DFT results

At the DD-RSH-CAM level, a nitrogen-for-oxygen substitution in rhombohedral ZnInGaO4 (space group R3m) (3a site, CN = 3 (Ga), d_avg = 1.91 Å) (remark: this method missed its lab check on levels) shows an emission bandwidth at room temperature for hole capture by a center of charge -1 of 0.65 eV.
According to HSE06 ΔSCF on r2SCAN+rVV10 geometries, an O atom (in a molecule with no bond to the surface; bonded to H and C; accepting an H bond from O, donating an H bond to O) of intact adsorbed iPrOH on trimethylsilylated α-cristobalite SiO2(101) (2.4 OSiMe3/nm², 2.4 OH/nm²) (surface coverage 0.61 nm⁻²) (remark: not checked against measurements; one of several forms of this termination) has a core-level O 1s binding-energy shift (relative to O bonded to H and C in gaseous iPrOH) of -1.05 eV.
At the optB88-vdW//rev-vdW-DF2 level, the reaction AlCl3* → AlCl2* + Cl* on Ru(0001) (remark: this method puts whole depositions too far uphill) shows a reaction energy E_rxn, non-interacting separate adsorbates of -0.29 eV.